Simulation summary

Rb2Cu(O2)Cl4 (I4/mmm) | r2SCAN+rVV10 shifted to the HSE06 gap | refractive index at long wavelengths: 1.63 | electronic permittivity: 2.66 | refractive index at 589 nm: 1.66 | birefringence at long wavelengths: 0.089 | birefringence at 589 nm: 0.110 | Abbe number: 29